Calculated properties

compound  symmetry  case  theory  remark  average electron effective mass [m_e]
Ca2OF2  No. 65  at 3 GPa  PBE+D3  -  0.63
CdZnW2O8  No. 3  uniaxial [001] strain of +0.8%  GGA-PBE  doubtful  1.87
AgInI2  -  nanosheet, +0.8% uniaxial strain along the shortest lattice vector  GGA-PBE  doubtful: the k-points may have missed a band edge, or a crossing of bands  0.60
CsInO2  No. 194  at 16 GPa  LDA  -  0.33
zinc tin trioxide (ZnSnO3)  No. 155  -  r²SCAN  -  0.22
InBN2  No. 160  at 2.5 GPa  optB88-vdW  -  0.17
AuSbP2O7  No. 5  -  GGA-PBEsol  -  1.17
Sc2In2GaN5  R3m  -  GGA-PBEsol  -  0.36